First-principles data

An As atom occupying a N lattice site (As_N) in wurtzite aluminum nitride (charge +1, 1 unpaired electron) was studied in DFT (PBEsol) (remark: its small supercell probably lowers the symmetry; from a small supercell, whose images affect the defect strongly), where its nearest-neighbor As–Al distance (2 Al atoms) equals 2.27 Å, its interatomic distance r(As–Al) to the 3rd closest Al atom equals 2.27 Å and its As–Al distance (4th nearest Al atom) equals 2.33 Å. Within DFT (r2SCAN), zinc-blende AlAs (F-43m) is found to have a nearest-neighbor As–Al distance (4 Al atoms) of 2.46 Å and a stretching force constant between arsenic and each of its 4 nearest aluminum atoms of 5.8 eV/Å². An As atom occupying an O lattice site (As_O) in α-alumina (R-3c) (charge -1) was studied in DFT (PBEsol), where its nearest-neighbor As–Al distance (2 Al atoms) equals 2.13 Å, its stretching force constant between arsenic and each of its 2 nearest aluminum atoms equals 20.2 eV/Å², its As–Al distance (3rd to 4th nearest Al atoms) equals 2.22 Å and its radial force constant per pair for the 3rd to 4th shortest As–Al distances equals 14.1 eV/Å².